crystal; symmetry; case; theory; remark; energy relative to the R3m order with 15% unlike pairs [meV/atom]
TaSeS; R3m; R3m site ordering, fraction of unlike pairs = 40%; MACE-MPA-0 (machine-learned potential); doubtful: it includes the strain energy of another functional's geometry; -10.55